Calculated properties

Ti3Nb2C4 (C2/m), -1.2% biaxial strain in the (010) plane; PET-OMat-S (machine-learned potential); strain-induced change in total energy 5.068 meV atom⁻¹; direction-averaged in-plane stress σ_ip (positive for tension) -5.860 GPa
Al1 Mn1 Nb1 Rh1 (F-43m); GGA-PBEsol (remark: without LO-TO splitting); maximum zone-center phonon frequency (no LO-TO splitting) 314 cm-1
L12 Ni3Sn, (001)-plane biaxial strain: +1%; r²SCAN; mean Fermi speed 1.524 10⁵ m/s; strain-induced change in total energy 1.795 meV atom⁻¹; direction-averaged in-plane stress σ_ip (positive for tension) 2.417 GPa
AuCd-type MoPt; HSE06; calculated bandgap 0.00 eV